DFT results

Crystal  Space group  System  Functional  Remark  Result
K2MgCl2I2  I4/mmm  -  GGA-PBEsol  -  formation energy from the elements -1.8 eV/atom
Sc$_2$Sn  P6$_3$/mmc  -  r²SCAN  -  unit-cell edge length a 5.028 Å; cell parameter along the c axis 6.180 Å; ρ 5.121 g/cm3; avg. NN distance r$_{NN}$ 2.965 Å
CGe$_3$Pb$_2$  Imm2  on the lattice of Sn2Ge3C  HSE  without LO-TO splitting  highest phonon wavenumber at q = 0 (without LO–TO splitting) 659 cm^-1
La2NbAsO8  I-4m2  -  G0W0+BSE  doubtful  binding energy of the lowest Q = 0 exciton 1.032 eV; spectral position of the lowest-energy bright exciton 6.239 eV; refractive index n at 589 nm with electron-hole interaction 1.894
Mg4Hg2Te3S3  P1  -  PET-OMAD-S+D3(BJ) (machine-learned potential)  -  formation energy from the elements -0.7 eV/atom
ordered Ga$_{0.8}$Al$_{0.2}$As$_{0.4}$P$_{0.6}$  Imm2  -  PET-OMat-S (machine-learned potential)  -  incompressibility 70 GPa
GeSSe$_5$Sn$_2$  P3m1  -  LDA  -  lowest zone-centre optic mode frequency (negative when imaginary) 20.65 cm^-1
Sc3HfAl2Rh6  Immm  -  BLYP  doubtful: it includes the strain energy of another functional's geometry  formation energy from the elements -1.0 eV/atom